DFT results

When substitutional Al on Sc sites at the Al₃Sc(111)/TiN(111) interface (Ti-terminated TiN) (lowest-energy site, 1 antisite per 0.87 nm², 1:4 surface-cell coincidence, twist 0°, TiN strain -3.4% and -3.4%) is calculated with r2SCAN (remark: an idealized interface, with no sites tried inside the TiN), the Al antisite to nearest Ti separation is 2.78 Å, the minimum Al-Al interatomic distance measured from the antisite atom is 2.86 Å, the Al antisite to nearest N separation is 3.79 Å, the Bader partial charge of the Al antisite defect atom is -0.13 e, the Hirshfeld atomic magnetic moment of the Al antisite atom is 0.00 μB and the Voronoi cell volume of the Al antisite atom is 16.4 Å3.